Computed values

FrRb2Br3 (P-3m1) by SG4 → one-third of the trace of the high-frequency dielectric tensor 2.545, long-wavelength refractive index n$_{∞}$ averaged over polarisation directions 1.595, linear birefringence (e-ray index minus o-ray index) 0.004